r2SCAN run on amorphous InGaZnO4 generated with a cooling rate of 3 K/ps, O atom (bonded to 1 In and 2 Ga; to 2 In and 2 Ga without the defect; 1.81 Å from the defect) at interstitial H (charge +1; as a hydroxyl; nearest metals Ga at 2.5 Å, Ga at 2.5 Å, In at 2.7 Å, In at 2.7 Å and In at 3.0 Å) (remark: not checked against measurements; a learned potential made the glass; without the cell's charged background, about 0.2 eV higher per unit of positive charge; with the core hole its sign may differ) finished: initial-state O 1s binding-energy shift (relative to its element's mean in the defect-free film) = 0.27 eV, initial-state O 1s binding-energy shift (relative to the same atom without the defect) = 0.05 eV
r2SCAN run on amorphous In-Ga-Zn oxide (In:Ga:Zn = 2:1:1), O atom (bonded to 2 In and 1 Zn; 3.82 Å from the defect) at interstitial H (charge -1; as H on metal; nearest metals In at 1.9 Å, In at 1.9 Å, In at 2.9 Å, Zn at 3.3 Å and Ga at 3.4 Å) (remark: not checked against measurements; a learned potential made the glass; usually not the lowest form at this charge; without the cell's charged background, about 0.2 eV higher per unit of positive charge; with the core hole its sign may differ) finished: initial-state O 1s binding-energy shift (relative to its element's mean in the defect-free film) = -0.21 eV, initial-state O 1s binding-energy shift (relative to the same atom without the defect) = 0.03 eV